With DFT (r2SCAN), we obtain for MgIr3 (space group Imm2) (biaxially strained by -0.75% in the (001) plane) an atomic volume of 14.3 Å³/atom.
Calculations on tetragonal Heusler Rh2FeSb with PBEsol+SOC yield a near-Fermi-level density of states (DOS, window half-width ≈ 0.2 eV) of 0.865 states/eV per atom, a maximum atom-resolved spin moment of 2.861 Bohr magnetons and a max. abs. orbital moment on a single atom of 0.078 Bohr magnetons.
With DFT (LDA), we obtain for Cs2KAt3 (space group P-3m1) (in the Rb2KAt3 lattice) a calculated energy gap of 3.17 eV.
With PBEsol+SOC, we obtain for W5Ti3 (space group Pm) (remark: doubtful: it includes the strain energy of another functional's geometry) an E_form of 0.07 eV atom⁻¹.
With HISS, we obtain for YAlO3 (space group Pnma) (-2.4% biaxial strain in the (001) plane) a calculated minimum direct band gap of 7.971 eV.
With BEEF-vdW, we obtain for MgFePt2 (space group P4/mmm) an atomic volume of 15.2 Å³/atom.
Calculations on PbCdTe2 (space group P3m1) with vdW-DF3-opt1 yield an atomic volume of 33.2 Å³/atom.
With DFT (PBEsol), we obtain for Li2Ga (space group Cmcm) (+1% [010] uniaxial strain) (remark: without LO-TO splitting) a highest phonon wavenumber at q = 0 (without LO–TO splitting) of 420 cm^-1.
Calculations on AgY2AsTe2 (space group I-4m2) with r2SCAN+SOC yield an effective mass of electrons of 1.16 m0.
Calculations on ScAg2GaS4 (space group I-4) with DFT (r2SCAN) yield a minimum optical phonon frequency ω_min at the Γ point (imaginary modes negative) of 32.81 cm^-1.
With HSE12, we obtain for Sc2Au2CuZnAl2 (space group P-4m2) an atomic volume of 16.6 Å³/atom.
Calculations on CsRb2I3 (space group P-3m1) with hybrid DFT (HSE06) yield a calculated energy gap of 4.79 eV.
With hybrid DFT (HSE06), we obtain for La6Cu2SiGeSe14 (space group P3) (-1.2% [1-100] uniaxial strain) a calculated energy gap of 2.39 eV.
With HSE03, we obtain for Pd2AgZn (space group P4/mmm) an atomic volume of 15.3 Å³/atom.
Calculations on MoVN (space group P3m1) (in the TiVN lattice) with DFT (PBEsol) yield a near-Fermi-level density of states (DOS, window half-width ≈ 0.2 eV) of 0.742 states/eV per atom, an average electron speed at the Fermi level of 4.720 10⁵ m/s, a Drude ħω_p (rms average over x, y and z) of 6.624 eV, a Drude plasma frequency for light polarized in the basal plane of 6.400 eV, a c-axis unscreened plasma energy of 7.052 eV and an orientation-averaged ρλ product of 5.829 10⁻¹⁶ Ω m².
With WC, we obtain for Ca2CuO3 (space group Immm) (+2% biaxial strain in the (100) plane) a near-Fermi-level density of states (DOS, window half-width ≈ 0.2 eV) of 0.123 states/eV per atom.